Computed values

Q: What does CHGNet 0.3.0 (machine-learned potential) give for SiGe [P63/mmc] (remark: doubtful: it relaxed to a cell whose proportions differ from the given one's by over 8%)?
A: The relative energy vs. the sphalerite-type polymorph is 208.1 meV per atom.

Q: What does r2SCAN meta-GGA give for AlP [P42/mnm]?
A: The relative energy vs. the sphalerite-type polymorph is 72.41 meV per atom.

Task: estimate the PET-OMAD-S (machine-learned potential) result for wurtzite BP.
Answer: relative energy vs. the sphalerite-type polymorph 14.22 meV per atom

Q: What does GFN1-xTB (tight binding) give for BeTe [Fm-3m]?
A: The relative energy vs. the sphalerite-type polymorph is 719.2 meV per atom.